DFT results

With r²SCAN, we obtain for Y5ON4 (Immm) an elastic shear modulus of 123 GPa, a Young's modulus of elasticity of 296 GPa, a Poisson's coefficient ν of 0.21, a mass per unit volume of 5.93 g/cm3, a bulk modulus of 168 GPa and a universal anisotropic index of 0.00.